crystal, system, functional, remark, lattice part of the thermal conductivity at 300 K with 1 × 10²¹ defects per cm³ [W/mK]
3C-SiC, "Ni substitutional on C, electrically neutral", r2SCAN + T-matrix and Boltzmann transport, "this method missed its lab check; may not be converged in the phonon mesh; rough, as it's largely extrapolated to long waves", 45.1